Computed values

Q: What does r2SCAN give for Ta2WSb (space group P4/nmm)?
A: The bulk elastic modulus is 82 GPa.